- amorphous In-Ga-Zn-O (In:Ga:Zn = 1:1:4), O atom (bonded to 1 Ga and 3 Zn; 2.94 Å from the defect) at an O vacancy with one H 2.1 Å away (charge -1; as H on metal; the missing O was bonded to 1 Ga and 2 Zn; the metals nearest to the vacant site are Ga at 1.5 Å, Zn at 1.6 Å, Zn at 1.9 Å, Ga at 3.3 Å and Zn at 3.4 Å): HSE06 on r2SCAN geometries (remark: such values missed their lab check; a learned potential made the glass; it may ionize in a larger cell; metals trap two of the electrons, and in HSE06 such forms are almost never as stable as charge +1) ¹⁷O QCC (C_Q) 2.80 MHz
- gaseous SiEt(NMe2), name: (dimethylamido)(ethyl)silicon: binary-encounter-Bethe (BEB) theory on G0W0 levels//ωB97X-D3(BJ) (remark: not checked against measurements) electron-impact ionization rate constant (Maxwellian EEDF, Te = 2 eV) 8.6e-16 m³/s, electron-impact ionization rate constant (Maxwellian EEDF, Te = 3 eV) 5.5e-15 m³/s, electron-impact ionization rate constant (Maxwellian EEDF, Te = 5 eV) 3e-14 m³/s, electron-impact ionization rate constant (Maxwellian EEDF, Te = 10 eV) 1.4e-13 m³/s
- fluorine-passivated Si(100)-2×1 surface with one fluorine atom on each dimer atom, etch step (*Si)2(*SiF)SiF → the surface without it + SiF2(g) (SiF2 leaving, with its neighbour's F; biaxially strained by +2%), 1.23 nm² cell: transition-state theory on HSE06-D3(BJ)//r2SCAN+rVV10 (remark: r2SCAN+rVV10 missed its lab check on barriers; for the first to leave a perfect terrace; the products lie above the transition state) barrier-crossing rate constant at 25 °C, expressed as log10(k/s⁻¹) -64.4, barrier-crossing rate constant at 250 °C, expressed as log10(k/s⁻¹) -29.9, barrier-crossing rate constant at 600 °C, expressed as log10(k/s⁻¹) -11.5
- bare Ir(111), ordered monolayer of the phosphonic acid C6H2F5O3P (R-PO(OH)2 → RPO3H* + ½ H2, R = pentafluorophenyl), 3.14 molecules per nm², 2 per cell: rev-vdW-DF2 (remark: this kind of calculation missed its lab check; such tilts were far too large) average cant angle of the tails, measured from the surface normal 10.5 °
- am-Al₂O₃ with a surface OH concentration of 7.2 per nm², C atom (bonded to N and 3 C; C-N 1.46 Å, C-C 1.53 to 1.54 Å) of intact adsorbed Mo(NtBu)2(NMe2)2, coverage 0.45 per nm²: PBEsol ΔSCF on r2SCAN+rVV10 geometries (remark: not checked against measurements; one small patch, and a learned potential made the glass; the surface is metastable, as it has a lower form; at best metastable, as a reacted form is lower; a bond of the surface opens) core-level C 1s binding-energy shift (relative to C bonded to N and 3 C in gaseous Mo(NtBu)2(NMe2)2) 0.29 eV
- ordered Hf₀.₅Zr₀.₅O₂ (Pc, monoclinic), W_Hf-Ga_Hf complex, polar orthorhombic phase, Hf and Zr in alternate (001) planes, charge -2, spin 3/2, about C1 symmetry, nucleus: Ga with 6 O at 1.93 to 2.19 Å, part of the defect, 3.52 Å from the atom with the most spin: r2SCAN on HSE06 geometries (remark: the sign means little, as η is near 1) ⁶⁹Ga quadrupole coupling constant 9.96 MHz
- As vacancy in the interfacial region of pseudomorphic Al₀.₂₅Ga₀.₇₅As on GaAs(001), 9.2 Å into the GaAs from interface 1, at a site bonded to 4 Ga, Fermi level at the VBM of GaAs, against grey As: HSE06 (remark: one site in one model; the defect moves or rebonds away from this site; not converged with the cell's size; not checked against measurements) ΔEf, charge state -2 5.54 eV, ΔEf, charge state -3 6.26 eV
- (101) face of alpha-cristobalite SiO₂ carrying 4.9 hydroxyls per square nanometre as single silanols, N atom (in C11H24N3Zr; bonded to 2 C and Zr; accepting an H bond from O; one of 2 alike) of reacted ZrCp(NMe2)3 (turned into C11H24N3Zr (with H from the slab, on O)), coverage 0.61 per nm²: r2SCAN ΔSCF on r2SCAN+rVV10 geometries (remark: not checked against measurements; other products may be lower) nitrogen 1s core-level binding-energy shift relative to gas-phase CpZr(NMe2)3 N bonded to 2 C and Zr, averaged over 3 atoms 0.26 eV, initial-state part of the N 1s shift (relative to N bonded to 2 C and Zr in gaseous ZrCp(NMe2)3, a mean over 3 such atoms) 0.81 eV, final-state (screening) part of the N 1s shift (relative to N bonded to 2 C and Zr in gaseous ZrCp(NMe2)3, a mean over 3 such atoms) -0.55 eV
- cubic yttrium oxide (Ia3̄, cubic), Mnᵢ diffusion, path: the lowest for long-range travel, charge +2: r2SCAN (remark: a rival form or path lies close; the supercell may bias an open shell's anisotropy; not checked against measurements) Em(ΔV/V0 = -1.5%, hydrostatic strain) 0.659 eV, Em(ΔV/V0 = +1.5%, hydrostatic strain) 0.683 eV, lowest migration barrier over all orientations under -2% biaxial strain in the (001) plane 0.581 eV, lowest migration barrier over all orientations under +2% biaxial strain in the (001) plane 0.585 eV, migration energy at -1% strain under uniaxial stress along [110], most favorable orientation 0.628 eV, migration energy at +1% strain under uniaxial stress along [110], most favorable orientation 0.639 eV
- amorphous InGaZnO₄ surface model (OH coverage = 6.9 nm⁻²), band of the Ga-O stretch of OH bonded to Ga and In (one mode per cell) at the reacting site after the step O-MoO2Cl* + H2O → O-MoO2(OH)* + HCl (earlier: MoO2Cl2 binds at O-H and loses Cl as HCl), 1.2 nm² cell: PBEsol (remark: not checked against measurements; one small patch, and a learned potential made the glass; the product may have lower forms) IR intensity per cell with the field normal to the surface 4.7 km/mol
- the reaction SiHF3* → SiHF2* + F* on Si/Ti-terminated Ti5Si3(0001): rev-vdW-DF2 (remark: the program warned about an electronic state; the barrier may be too low, as DFT didn't follow the whole path; it probably has a faster way to split) Si-F bond length in the transition state (breaking bond) 2.40 Å, magnitude of the TS imaginary frequency with the slab atoms held fixed 63 cm⁻¹, Bader charge on the adsorbate in the transition state (net) -1.28 e, change in forward activation energy on including zero-point energy -0.02 eV
- monoclinic hafnium oxide, Zr_Hf-W_Hf complex, charge +1, spin 1/2, about C1 symmetry, nucleus: Hf with 7 O at 2.04 to 2.23 Å, 3.42 Å from the atom with the most spin: HSE06 (remark: hardly checked against measurements for such a metal; the isotropic part lacks core polarization) ¹⁷⁷Hf isotropic hyperfine parameter a_iso 26.6 MHz, ¹⁷⁷Hf dipolar HFC A_dip (A∥ = A_iso + 2A_dip) 1.03 MHz
- amorphous In-Ga oxide (In:Ga = 3:1), Ga atom (with a share of the trapped electrons; neighbours O at 1.85, 1.90 and 1.92 Å; nearest metal Ga at 3.06 Å; 1.7 Å from the defect) at an O vacancy (charge 0; the missing O was bonded to 2 In and 2 Ga; nearest metals Ga at 1.7 Å, In at 2.3 Å, Ga at 2.4 Å, In at 2.5 Å and Ga at 3.5 Å): LAK ΔSCF on r2SCAN geometries (remark: not checked against measurements; a learned potential made the glass; the structure isn't a minimum in HSE06; it may ionize in a larger cell) Ga 2p core-level shift (CLS) from the mean Ga binding energy in the pristine film -1.33 eV
- amorphous In-Ga-Zn-O (In:Ga:Zn = 2:1:3), Zn atom (bonded to 4 O; 2.45 Å from the defect) at interstitial H (charge +1; as a hydroxyl; nearest metals Zn at 2.4 Å, In at 2.7 Å, In at 2.7 Å, Zn at 2.9 Å and Zn at 3.0 Å): r2SCAN (remark: not checked against measurements; a learned potential made the glass; without the cell's charged background, about 0.2 eV higher per unit of positive charge; with the core hole its sign may differ) Zn 1s XPS binding energy shift (initial-state approximation) referenced to the mean of all Zn sites in the defect-free film -0.10 eV, initial-state contribution to the Zn 1s binding energy shift, referenced to the same atom with no defect present 0.20 eV
- RuTi (Pm-3m), interstitial O, most stable site, O next to 2 Ru and 4 Ti: r2SCAN O LVM energy (lowest of 3 modes, fixed host) 33 meV, O LVM energy (middle of 3 modes, fixed host) 33 meV, vibrational quantum hν of O in a rigid host (stiffest of three modes) 101 meV
- diamond-cubic Ge (Fd-3m), Au on Ge's site, in its lowest form at each charge: r2SCAN (remark: the spin is unsure; one charge would lose its carrier to a band) trap level Et − Ev (0/1+) -0.01 eV, pressure coefficient of the energy separation from the VBM up to the (+1/0) level 3 meV/GPa, pressure coefficient of EC − ε(+1/0) 43 meV/GPa [experiment: Ge (Fd-3m): defect level above the valence band = 0.05 eV (for Au, donor, substitutional)]
- aluminum nitride, Mg_Al-Mg_Al complex, charge 0, spin 1, about Cs symmetry, nucleus: Mg with 4 N at 1.99 to 2.19 Å, part of the defect, 2.19 Å from the atom with the most spin: DD-PBE0 on HSE06 geometries (remark: the isotropic part lacks core polarization) ²⁵Mg isotropic hyperfine coupling constant 3.80 MHz, axial component b of the ²⁵Mg hyperfine tensor (A∥ = A_iso + 2b) -0.95 MHz
- the reaction TiCpCl3* → TiCl3* + (Cp)* on Al-terminated γ-TiAl(110) precovered with 6.6 H per nm², 1.37 nm² cell: optB88-vdW//rev-vdW-DF2 (remark: the same calculation in rev-vdW-DF2 missed its lab check on clean surfaces' barriers; the layer rearranges into a lower form than its reference; counts from the reactant's rearranged layer; the top may be too high, as its layer is in a higher form than the reactant's; DFT didn't follow the whole path) transition-state energy relative to the adsorbed reactant 1.07 eV
- monoclinic zirconia, La_Zr-C_O complex, charge +3, at a 3-fold site of O, C1 symmetry, local vibrational mode: the 3rd highest of 3: RPBE at r2SCAN's lattice (remark: its lab check passed, but had no case like this; the structure may be metastable in r2SCAN) harm. freq. 840 cm⁻¹
- elementary step CoH(PF₃)₄* → Co(PF₃)₄* + H* on the Si termination of CoSi₂(111) at 5.4 nm⁻² Cl precoverage, 1.49 nm² cell: harmonic transition-state theory on optB88-vdW//rev-vdW-DF2 (remark: the same calculation in rev-vdW-DF2 missed its lab check on clean surfaces' barriers; only an estimate, as no saddle converged; may be too fast, as any rise to the separated fragments isn't counted) decadic logarithm of the forward rate coefficient in s⁻¹ at 200 °C 7.6, decadic logarithm of the forward rate coefficient in s⁻¹ at 300 °C 8.5, decadic logarithm of the forward rate coefficient in s⁻¹ at 400 °C 9.1, log10 of the reactive sticking coefficient at 300 °C, neglecting site blocking by the layer -0.8
- amorphous In-Zn oxide (In:Zn = 1:2), O atom (bonded to 2 In and 2 Zn; 2.94 Å from the defect) at interstitial H (charge +1; as a hydroxyl; nearest metals Zn at 2.4 Å, Zn at 2.5 Å, Zn at 2.5 Å, In at 2.6 Å and Zn at 2.6 Å): r2SCAN (remark: such values missed their lab check; a learned potential made the glass) ¹⁷O QCC (C_Q) 1.97 MHz, asymmetry parameter of the nuclear quadrupole interaction 0.76
- diffusion of the pair of substitutional Mo and a vacancy on Al sites along the Σ5 (310)[001] symmetric tilt grain boundary in L12 Al3Sc: RPBE (remark: not checked against measurements) defect segregation energy, E_seg, from the Al₃Sc bulk to the boundary (negative for attraction) -2.29 eV
- cobalt (P6₃/mmc, hexagonal), in tension along [0001], other stresses relaxed: PBEsol (remark: this method missed its lab check; in PBEsol an instability sets in before the peak) ideal tensile strength (first maximum of the true stress) 40.8 GPa, theoretical strength as a fraction of the modulus of elasticity E 0.099
- OH-terminated 4H-SiC(0001) (one OH per surface Si atom), band of the bend of OH bonded to Si (mixed with the symmetric N-C stretch of CH3 bonded to N; the 3rd highest in wavenumber of 4 such; one mode per cell) at the reacting site after the step O-H* + Hf(NMe2)4 → O-Hf(NMe2)3* + HNMe2, 1.0 nm² cell: rev-vdW-DF2 (remark: not checked against measurements; an idealized termination; the product may have lower forms) IR intensity per cell with the field normal to the surface 48 km/mol